Computed values

Q: What does r2SCAN+rVV10 give for vacancy-ordered double perovskite Rb2HfCl6 (#225)?
A: The shear modulus G is 10 GPa and the elastic modulus is 25 GPa.

Task: estimate the r2SCAN result for Ti4ZnGe7 (I-4m2).
Answer: shear modulus G 85 GPa and elastic modulus 205 GPa